1. low-density amorphous InGaZnO4 (5.53 g/cm³), Zn atom (bonded to 4 O; 3.54 Å from the defect) at interstitial H (charge -1; as a hydroxyl; nearest metals Zn at 2.3 Å, In at 2.5 Å, In at 2.6 Å, In at 3.0 Å and Ga at 3.5 Å): r²SCAN (remark: not checked against measurements; a learned potential made the glass; metals trap two of the electrons, and in HSE06 such forms are almost never as stable as charge +1; includes a lasting rearrangement of the glass; without the cell's charged background, about 0.2 eV higher per unit of positive charge; with the core hole its sign may differ) Zn 1s BE shift (initial state only) vs. mean Zn BE of the defect-free film -0.64 eV, initial-state chemical shift of the Zn 1s XPS binding energy from the same atom's defect-free value -0.07 eV